{"compound": "gaseous MnI(CO)2⁻", "system": "quartet, anion of: dicarbonyliodomanganese", "method": "B2GP-PLYP-D3(BJ)//ωB97X-D3(BJ)", "remark": "the doublet is spin-contaminated, so the true gap may differ much", "electronic spin-state splitting E_doublet − E_quartet [eV]": 0.03}
{"compound": "gaseous WO(NH2)", "system": "name: amidooxotungsten", "method": "r2SCAN-D4//ωB97X-D3(BJ)", "remark": "the doublet is spin-contaminated, so the true gap may differ much", "electronic spin-state splitting E_doublet − E_quartet [eV]": 0.22}